Computed values

Compound & Symmetry & Case & Theory & Remark & Result \\
\hline
MgGaAl & No. 62 & - & r2SCAN meta-GGA & - & bulk modulus 67 GPa \\
Y$_{4}$RuIn$_{3}$ & No. 123 & - & r2SCAN meta-GGA & - & root mean square Fermi velocity 5.29 10⁵ m/s; a-axis plasma energy ħω_p 3.48 eV; unscreened plasma frequency along b 3.48 eV; c-axis plasma frequency 3.61 eV \\
ZrPtSn & F-43m & (331) surface & r2SCAN+rVV10 & may be polar & surface energy per unit area 2.2 J m-2 \\
orthorhombic CaVO3 & Pnma & - & r2SCAN+U & - & largest local moment 0.75 μB; magnetic polarization J 0.00 T; magnetic energy difference ΔE = E$_{other}$ − E$_{FM}$ (lowest-energy other order) -35 meV per magnetic atom \\
Na$_{4}$SnO$_{4}$ & No. 2 & - & HSE06 hybrid DFT & - & calculated minimum direct band gap 3.79 eV \\
WGeAs(20$\bar{1}$) slab & No. 12 & - & r2SCAN meta-GGA & - & work function 4.8 eV \\
Mn$_{3}$CrSe$_{6}$ & No. 148 & temperature: 300 & r2SCAN meta-GGA & - & τ$_{4ph}$⁻¹/τ$_{tot}$⁻¹ for heat-carrying modes (r2SCAN-BTE, T = 300 K) 6.1 %; r2SCAN BTE mean free path Λ$_{50}$ at 50% thermal conductivity accumulation at 300 K 14.6 nm \\
Fe$_{3}$AlH & No. 221 & - & r2SCAN meta-GGA & - & bulk modulus 146 GPa \\